Calculated properties

When an ordered monolayer of the amine C4H11N (R-NH2 → RNH2*, R = butyl) on bare Rh(111) (4.6 molecules per nm², 2 per cell) is calculated with rev-vdW-DF2 (remark: this kind of calculation missed its lab check; such tilts were far too large), the mean tilt of the tails from the surface normal is 19.5 degrees.